First-principles data

delafossite YCuO2 in R-3m, +2% biaxial strain in the (11-20) plane / GGA-PBEsol / volume: 15.4 Å³/atom
In<sub>3</sub>GaSe<sub>3</sub>S in R3m / optB86b-vdW / volume: 27.7 Å³/atom
CdHg<sub>3</sub>Se<sub>4</sub> (cadmium mercury selenide) in Pm-3m / HSE03 / volume: 23.5 Å³/atom
Ti-Ru-Au compound TiRuAu<sub>2</sub> in P4/mmm / OFR2 / volume: 15.4 Å³/atom
SnPb5C2 in I-4 / PET-OMat-S (machine-learned potential) / volume: 28.8 Å³/atom
Hf-Ru-Rh compound Hf<sub>2</sub>RuRh in Fm-3m / SevenNet-l3i5 (machine-learned potential) / volume: 17.3 Å³/atom
KNaAg<sub>2</sub>Te<sub>2</sub> (potassium sodium silver telluride) in P-3m1 / GGA-PBEsol / volume: 27.7 Å³/atom
La<sub>2</sub>PTe in R-3m / SG4 / volume: 29.3 Å³/atom
RuCuAl4 in R-3m / MACE-MPA-0 (machine-learned potential) / volume: 16.7 Å³/atom
Li<sub>2</sub>MgBr<sub>2</sub>Cl<sub>2</sub> in Cmmm / r²SCAN / volume: 21.5 Å³/atom
Co2Ni4AlGe5 in I4/mmm / r²SCAN / volume: 12.2 Å³/atom
Pt-Au compound PtAu<sub>5</sub> in Cmmm, -1.2% biaxial strain in the (100) plane / rMS-RPBEl / volume: 16.6 Å³/atom